Simulation summary

orthorhombic GePd
functional: LDA
electronic DOS in a window of about ±0.4 eV centered on the Fermi energy: 0.295 states/eV per atom

Si4TiZr3 (space group Pm, No. 6)
functional: rSCAN
electronic DOS in a window of about ±0.4 eV centered on the Fermi energy: 0.322 states/eV per atom

Ga2Li3Na3Zn (space group Cm, No. 8)
functional: RPBE
electronic DOS in a window of about ±0.4 eV centered on the Fermi energy: 0.413 states/eV per atom

NaTh3 (space group Pm-3m, No. 221), neutral Na vacancy defect (Vac_Na), cell size N_atoms = 32
functional: r²SCAN
electronic DOS in a window of about ±0.4 eV centered on the Fermi energy: 1.376 states/eV per atom

Bi2InTl (space group Pmma, No. 51), In-site Mg (Mg_In), x_Mg = 25%
functional: r²SCAN
electronic DOS in a window of about ±0.4 eV centered on the Fermi energy: 0.462 states/eV per atom

MoReS2Te2 (space group Imm2, No. 44)
functional: r²SCAN
electronic DOS in a window of about ±0.4 eV centered on the Fermi energy: 0.385 states/eV per atom

GeSi4Sn3 (space group P2, No. 3), Sn-site As (As_Sn) (next to 2 Si and 2 Sn), x_As = 8.33%
functional: PBEsol
remark: doubtful
electronic DOS in a window of about ±0.4 eV centered on the Fermi energy: 0.150 states/eV per atom

CGe3 (space group Cm, No. 8)
functional: GFN1-xTB (tight binding)
electronic DOS in a window of about ±0.4 eV centered on the Fermi energy: 0.113 states/eV per atom